Computed values

Se substituting for Te in USbTe in P4/nmm (1 in 8) was studied in PET-OMat-S (machine-learned potential), where its energy of substitution equals -0.55 eV. ZrFeSb in P63mc was studied in HSE, where its density of states within about 0.2 eV of the Fermi energy equals 0.312 states/eV per atom, its DOS spin polarization near EF equals -39.43 % and its largest atomic spin magnetic moment equals 2.655 μ_B. A 2D sheet of SiTe in C2 (layer number N = 1) was studied in LDA, where its E_vac − E_CBM equals 3.73 eV. Neutral V_Sr in Sr2ZnGa4Al3 in P-4m2 (30-atom supercell) was studied in r²SCAN, where its density of states within about 0.4 eV of the Fermi energy equals 0.301 states/eV per atom. Ti substituting for Cr in PdCr2Te4 in I41/amd (1 in 8) was studied in GGA-PBEsol, where its cell length a equals 7.871 Å, its lattice constant c equals 11.08 Å, its ⟨d⟩ from the doped site to its 6 NNs equals 2.740 Å and its relative change in volume per atom equals 0.714 %. Within PBEsol+DMFT, N_O (next to 1 Ti and 2 W) in HfWTi2O8 in P-4m2 (6.25% N doping) (remark: doubtful: the cells may differ in a second way, such as a distortion that only some of them made, so their differences needn't come from the stated change) is found to have a largest long-lived d-shell local moment in the paramagnetic state of 0.023 μ_B and a largest instantaneous d-shell magnetic moment of 1.247 μ_B. Within HSEsol, TiNb2WCo2 in I4mm is found to have a computed band gap of 0.00 eV. Within GGA-PBEsol, Sn5Se4 in P21/c is found to have a heat of formation of -0.32 eV atom⁻¹.